Computed values

| compound | symmetry | system | theory | specific surface energy [J m⁻²] |
|---|---|---|---|---|
| CaZnBi2 | I4/mmm | (105) facet | DFT-r2SCAN | 0.40 |